First-principles data

zirconium nitride (space group P63/mmc, hexagonal), -0.5% (11-20) biaxial strain
functional: SCAN
density of states within about 0.2 eV of the Fermi energy: 0.257 states/eV per atom
strain energy Es: 1.187 meV/atom
average in-plane stress (tensile positive): -2.920 GPa

SnTeO5 (space group Amm2, orthorhombic)
functional: r2SCAN meta-GGA
remark: doubtful
density of states within about 0.2 eV of the Fermi energy: 0.068 states/eV per atom

tungsten
functional: DFT-LDA
density of states within about 0.2 eV of the Fermi energy: 0.474 states/eV per atom
mean magnitude of the group velocity on the Fermi surface: 8.344 10⁵ m/s
G_Hill: 156.9 GPa
Hill-averaged Young's modulus: 407.3 GPa
elastic modulus C11: 560.2 GPa
elastic modulus C12: 223.2 GPa
experiment: shear modulus 150 GPa, Young's modulus 415 GPa (bcc), C11 501 GPa (bcc), C12 199 GPa (single crystal, 298 K)

ordered W0.5Mo0.5 (space group Cmmm, orthorhombic), uniaxial [001] strain of -0.8%
functional: TPSS
density of states within about 0.2 eV of the Fermi energy: 0.531 states/eV per atom
mean magnitude of the group velocity on the Fermi surface: 7.685 10⁵ m/s

Cr3MnSe4 (space group P2/m, monoclinic), ε = +3.6% along [100], all other strain components zero
functional: r2SCAN meta-GGA
density of states within about 0.2 eV of the Fermi energy: 0.733 states/eV per atom
spin polarisation near the Fermi level: -21.75 %
maximum atom-resolved spin moment: 4.115 μB

tungsten phosphide (space group P-6m2, hexagonal)
functional: r2SCAN meta-GGA
density of states within about 0.2 eV of the Fermi energy: 0.367 states/eV per atom
mean magnitude of the group velocity on the Fermi surface: 6.938 10⁵ m/s

Mo (space group P63/mmc)
functional: r2SCAN meta-GGA
density of states within about 0.2 eV of the Fermi energy: 1.168 states/eV per atom
mean magnitude of the group velocity on the Fermi surface: 5.466 10⁵ m/s

PtPdSi (space group F-43m, cubic), +1.5% (001) biaxial strain
functional: DFT (PBE)
density of states within about 0.2 eV of the Fermi energy: 0.424 states/eV per atom
mean magnitude of the group velocity on the Fermi surface: 7.068 10⁵ m/s
average in-plane stress (tensile positive): 2.499 GPa

Cu2AgF3 (space group P-3m1, trigonal)
functional: PBE+U
remark: doubtful
density of states within about 0.2 eV of the Fermi energy: 0.438 states/eV per atom
spin polarisation near the Fermi level: -81.94 %

ordered Sn0.25Ge0.75 (space group P3m1, trigonal)
functional: DFT (PBE)
density of states within about 0.2 eV of the Fermi energy: 0.083 states/eV per atom

ordered FeTe0.5Se0.5 (space group P4mm, tetragonal)
functional: rVV10
remark: not the ground state
density of states within about 0.2 eV of the Fermi energy: 0.927 states/eV per atom
mean magnitude of the group velocity on the Fermi surface: 2.160 10⁵ m/s
spin polarisation near the Fermi level: -36.50 %
maximum atom-resolved spin moment: 0.402 μB

VGeSi (space group F222, orthorhombic)
functional: DFT (PBEsol)
density of states within about 0.2 eV of the Fermi energy: 0.610 states/eV per atom